Formula & Space group & System & Theory & Result \\
\hline
Mg5InSn4 & No. 123 & - & r²SCAN & interband ε2 (3 eV) 13; interband ε2 (5 eV) 1.8 \\
VFeRuPt & No. 47 & - & r²SCAN & net magnetic moment 0.62 μB/atom \\
ScHf2Zr & Imm2 & - & r²SCAN & states at the Fermi level 0.64 per eV per atom \\
AuHfF6 & No. 139 & - & r²SCAN & sizes of spin moments (with spin-orbit coupling, Au) 0.55 μB; net spin moment (with spin-orbit coupling) 0.90 μB per formula unit \\
YAsTe & No. 62 & - & r²SCAN+rVV10 & mean electron effective mass 0.21 m_e \\
Cu6GaO8 & Fm-3m & - & r²SCAN & absorption of a small sphere in water (400 to 700 nm) 14 μm²/μm³; absorption of a small sphere in water (700 to 1350 nm) 10 μm²/μm³ \\
Ba2GaUO6 & No. 225 & - & r²SCAN+U & field gradient's asymmetry (O) 0.00; quadrupole coupling size (O) 2.11 MHz; highest NQR line (O) 0.632 MHz \\
V10Co & No. 12 & - & r²SCAN & net magnetic moment 0.11 μB/atom \\
SrLaSn2 & No. 123 & 119Sn Mössbauer spectrum & r²SCAN & isomer shift against CaSnO3 or SnO2 (Sn) 2.20 mm/s; quadrupole splitting (Sn) 1.92 mm/s; field gradient Vzz (Sn) -23.1 ×10²¹ V/m²; field gradient's asymmetry (Sn) 0.00 \\
LaPt2Sn2 & No. 11 & - & r²SCAN & elastic constant (C11) 161 GPa; elastic constant (C12) 79.2 GPa; elastic constant (C13) 107 GPa; elastic constant (C22) 163 GPa; elastic constant (C23) 99.4 GPa; elastic constant (C33) 154 GPa \\
C3H6LiO7P & P-1 & - & r²SCAN+rVV10 & mean Bader charge (Li) 0.91 e; mean Bader charge (H) 0.47 e; mean Bader charge (C) 0.73 e; mean Bader charge (P) 3.87 e; mean Bader charge (O) -1.40 e \\
YBiO4 & No. 13 & - & r²SCAN & mean Bader charge (Y) 2.30 e; mean Bader charge (Bi) 2.56 e; mean Bader charge (O) -1.21 e \\